First-principles data

Calculations on Nb2CoIrPb2 [P-4m2] with LDA (VWN) (remark: doubtful: it includes the strain energy of another functional's geometry) yield a ΔH_mix relative to NbIrPb (F-43m) and NbCoPb (F-43m) of 16.17 meV atom⁻¹.